First-principles data

formula & symmetry & system & theory & remark & result \\
\hline
Si$_{32}$P$_{4}$O$_{74}$ model of phosphosilicate glass with one phosphorus atom per eight silicon atoms & - & one Ne atom, at one cell's lowest site, centred 2.96 Å from the nearest atom of the undisturbed glass, closest contact Ne to O 2.97 Å & PBE0-D3(BJ) on r2SCAN+rVV10 geometries & not checked against measurements; the glass is a bond-switching model & E(host + dissolved gas) − E(host) − E(free gas) -0.07 eV \\
RhSi (rhodium silicide) & Pnma, no. 62 & O bound to the Si vacancy, O next to 2 Si and 1 Rh, including the vacancy's formation, O taken from H2O with release of H2, removed Si referred to the pure element & r2SCAN+rVV10 on rescaled r2SCAN geometries & not checked against measurements & energy of solution ΔE$_{sol}$ (ZPE not included) 4.05 eV; solution energy including r2SCAN zero-point energy 3.81 eV \\
TaC (tantalum monocarbide) & Fm$\bar{3}$m, no. 225 & $\mathrm{Li_{Ta}}$ center, rich limits set by the pure elements or spontaneous vacancies, ignoring other compounds & PBEsol on r2SCAN geometries & not checked against measurements; may not be converged with the cell's size & E$_{sol}$(Li), Ta-rich, μ_Li = E$_{bulk}$(Li) 0.89 eV; E$_{sol}$(Li), C-rich, μ_Li = E$_{bulk}$(Li) 0.46 eV \\
interstitial Bi impurity in hydrogenated silicon carbonitride dielectric (amorphous SiCN:H, [H] = 39 at.%) & - & charge +2, Fermi level at mid-gap, mean over cells' lowest sites & r²SCAN & not checked against measurements; the glass is a bond-switching model; the glass settled further in some cells & solution energy relative to bulk Bi 4.54 eV; solution energy relative to a free Bi atom 2.26 eV \\
interstitial Al in amorphous Sc$_{2}$O$_{3}$ & - & charge +1, Fermi level at mid-gap, mean over cells' lowest sites & PBEsol on r2SCAN geometries & not checked against measurements; a learned potential made the glass; charge or spin leaves the guest in some cells; the glass settled further in some cells & solution energy relative to bulk Al -1.44 eV; solution energy relative to a free Al atom -5.25 eV \\
AuAl$_{2}$ (purple gold) & Fm$\bar{3}$m, no. 225 & $\mathrm{H_{i}}$ center, most stable site, H next to 1 Au and 2 Al, H taken from H2 gas & r²SCAN & not checked against measurements & energy of solution ΔE$_{sol}$ (ZPE not included) 1.03 eV; zero-point-corrected energy of solution ΔE$_{sol}$ 1.07 eV \\
titanium tantalum nitride (TiTaN$_{2}$) & I4$_{1}$/amd, no. 141 & $\mathrm{Ru_{i}}$ center, an ordered alloy & PBEsol on r2SCAN geometries & not checked against measurements & solution energy of Ru relative to bulk Ru 8.41 eV \\
interstitial Ir in amorphous HfO$_{2}$ & - & charge +3, Fermi level at mid-gap, mean over cells' lowest sites & PBEsol on r2SCAN geometries & not checked against measurements; a learned potential made the glass; the glass settled further in some cells & solution energy relative to bulk Ir 3.78 eV; solution energy relative to a free Ir atom -4.60 eV \\